Computed values

| Formula | Space group | Case | Functional | Remark | Result |
|---|---|---|---|---|---|
| α-quartz silicon(IV) oxide | - | Sc(Si), charge +1, spin 1, about C1 symmetry, nucleus: Si with 4 O at 1.59 to 1.67 Å, 3.96 Å from the atom with the most spin | HSE | a lower, rearranged state exists; the isotropic part lacks core polarization | smallest-magnitude principal value of the ²⁹Si hyperfine tensor 17.6 MHz; ²⁹Si hyperfine parameter A2 (principal values ordered by magnitude) 19.1 MHz; ²⁹Si principal hyperfine coupling constant of largest magnitude 19.6 MHz |
| h-boron nitride | P63/mmc, No. 194 | W(i) | DD-RSH-CAM | a lower state may be missing; this method missed its lab check on levels | no-phonon line energy for hole trapping by the defect in charge state 0 3.54 eV; Franck–Condon relaxation energy on hole trapping by the 0 charge state 0.31 eV; average phonon energy for hole capture in charge state 0 135 meV; Huang–Rhys factor S (lower bound, hole capture, q = 0) 2.3; classical hole capture barrier (q = 0) 8.49 eV; PL peak position for radiative hole capture by the 0 charge state 3.23 eV |
| SiCl3N(CH3)2 adsorbed on Si-terminated NiSi2(111) | - | - | rev-vdW-DF2 | - | ZPE change on adsorption 0.02 eV; net QTAIM charge on the adsorbate -0.01 e; adsorbate-induced work function change, one adsorbate per 1.15 nm² -0.22 eV; highest-frequency harmonic mode of the adsorbate 3027 cm⁻¹ |
| gas-phase dissociative ionization e⁻ + Ru(EtCp)Me(CO) → Ru(EtCp)Me⁺ + CO + 2 e⁻ | - | - | PBE0-D3(BJ)//ωB97X-D3(BJ) | not checked against measurements | Eth (thermochemical, 0 K) 8.75 eV |
| copper dialuminide | I4/mcm, No. 140 | Rh(Al) | r²SCAN | - | relaxation volume in a 192-site supercell -4.9 Å³; nearest defect atom–Al distance 2.45 Å; displacement of the Rh defect atom from its site center 0.25 Å; QTAIM charge of the Rh defect atom -1.52 e |
| gas-phase ligand exchange Pt(CH3)2(cod) + AlH3 → PtH(CH3)(cod) + AlH2(CH3) | - | cod: 1,5-cyclooctadiene | r2SCAN-D4//ωB97X-D3(BJ) | not checked against measurements; one step's saddle wasn't found in DFT | TS enthalpy at 298 K relative to separated reactants (singlet pathway, step 1 of 2) -57.7 kJ/mol |
| low-density amorphous InGaZnO4 (5.53 g/cm³) | - | O atom (bonded to 2 Ga and 1 Zn; 3.79 Å from the defect) at interstitial H (charge +1; as a hydroxyl; nearest metals Zn at 2.4 Å, Ga at 2.6 Å, Ga at 2.6 Å, In at 3.1 Å and Zn at 3.2 Å) | LAK on r2SCAN geometries | such values missed their lab check; a learned potential made the glass | electric quadrupole coupling constant C_Q of the O-17 nucleus -4.08 MHz |
| Pbcn-HfO2 containing 3.12 at.% La (cation basis) and 1.56 at.% F (anion basis) | - | stress-free, one quasi-random Hf31LaO63F cell | r2SCAN+rVV10 | - | effective coordination number of La 5.9; mean bond length of lanthanum atoms 2.344 Å; effective coordination number of Hf 5.8; mean bond length of hafnium atoms 2.082 Å; effective coordination number of O 2.9; mean bond length of oxygen atoms 2.083 Å |
| fluorinated α-Al2O3(1-102), with 8.2 terminal F and 8.2 bridging F per nm² | - | surface O atom (bonded to 4 Al; 2.4 Å below the surface's top heavy atom; one of 10 alike) | r2SCAN ΔSCF on r2SCAN+rVV10 geometries | its lab check passed, but had no case like this; the surface is metastable, as it has a lower form | O 1s CEBE (vs. vacuum, calibrated to one measured line) 541.37 eV; O 1s core-level shift with respect to the substrate line 0.21 eV; O 1s core-level shift excluding final-state screening, relative to the same line of the substrate -0.01 eV; core-hole screening contribution to the O 1s BE shift relative to the substrate signal 0.22 eV |
| O diffusion along the Σ5 (001) twist grain boundary in fcc Rh | - | - | RPBE | the same calculation in r2SCAN missed its lab check | energy change on segregation from the lowest-energy site in bulk Rh (negative if energetically favourable) -1.27 eV |
| a-Ta2O5 surface, OH coverage 4.7 nm⁻² | - | reaction O-HfCl3* + H2O → O-HfCl2(OH)* + HCl (co-reactant's ligand exchange; following O-H* + HfCl4 → O-HfCl3* + HCl; the grafted Hf is bonded to two O and one OH of the surface), 1.27 nm² cell | r2SCAN+rVV10 | not checked against measurements; one patch of a glass that a learned potential made; other bonds change too | E(separated products) − E(separated reactants) 0.34 eV; energy change from separated reactants to products still adsorbed on the surface -0.16 eV; desorption energy of the gaseous product 0.50 eV |
| bare TiN(100) versus amorphous SiO2 with 4.1 OH per nm² | - | initial uptake of tetrakis(dimethylamido)molybdenum after the inhibitor acetic acid (100 Pa; a full layer wherever it stays), precursor at 10 Pa | transition-state theory on optB88-vdW//r2SCAN+rVV10 (no better than guessing on published processes) | r2SCAN+rVV10 missed its lab check on sticking probabilities; first steps on ideal surfaces, not a film's selectivity; one patch of a glass that a learned potential made; the limits are for a further step that takes 1 s or no time; the slab has a lower form; this approach missed its lab check on selectivity; uptake on SiO2 is rough; uptake on TiN(100) may be too low | lower bound on log₁₀(r_TiN(100)/r_SiO2) at 150 °C -36.4; upper limit of lg(R_TiN(100)/R_SiO2) at T = 150 °C -31.8 |
| pair of bare Ru(0001) and, as its reference, amorphous HfO2 with 6.7 OH/nm² | - | initial uptake of MoO2Cl2 after the inhibitor 3-hexyne (100 Pa; a layer with a one-molecule gap in each cell wherever it stays), precursor at 10 Pa | transition-state theory on optB88-vdW//r2SCAN+rVV10 (no better than guessing on published processes) | r2SCAN+rVV10 missed its lab check on sticking probabilities; first steps on ideal surfaces, not a film's selectivity; one patch of a glass that a learned potential made; the limits are for a further step that takes 1 s or no time; this approach missed its lab check on selectivity; uptake on Ru(0001) is rough | lower bound on the orders of magnitude by which uptake is faster on Ru(0001) than on HfO2 at 250 °C -1.3; lower bound on the orders of magnitude by which uptake is faster on Ru(0001) than on HfO2 at 400 °C -2.1; lower bound on the orders of magnitude by which uptake is faster on Ru(0001) than on HfO2 at 550 °C -4.4; upper limit of the log10 uptake-rate ratio Ru(0001)/HfO2 at 250 °C 0.0; upper limit of the log10 uptake-rate ratio Ru(0001)/HfO2 at 400 °C 0.0; upper limit of the log10 uptake-rate ratio Ru(0001)/HfO2 at 550 °C -0.1 |
| unsupported 4-cation-layer slab model of the rutile (P42/mnm) GeO2 (110) surface | - | at +2% biaxial strain, bare | r2SCAN+rVV10 | not checked against measurements; the k-mesh can miss a band edge | average ionization potential of the two surfaces 8.17 eV; electron affinity referenced to the mean vacuum level of the two surfaces 6.36 eV; computed electronic band gap (counting any surface states) 1.8 eV |
| clean Mo(110) surface | - | bis(ethylcyclopentadienyl)ruthenium adsorbed on a full inhibitor layer of butanal (bound by butanal → C4H7O* + ½ H2; 5.9 per nm²), less one molecule per cell,, 1.54 nm² cell | r2SCAN+rVV10 | - | closest H···H contact between the adsorbed molecule and the inhibitor layer 2.15 Å; Δz of the precursor's Ru from the undisturbed layer's top heavy atom, positive above it 1.8 Å; net Bader charge of the adsorbed molecule 0.01 e |
| monoclinic HfO2 | P21/c | interstitial Ru, net spin 1 μB at charge +3 and 2 μB at charge +2 | HISS | a lower electronic state was found; the spin is unsure; such barriers missed their lab check, and real ones can be far lower | Marcus barrier height for electron trapping at the defect with charge +3 0.72 eV |